DFT results

## ZrRuPBr (Pmm2)
PET-OMAD-S (machine-learned potential) results
lowest optical phonon at the zone centre (negative if imaginary): -50.33 cm⁻¹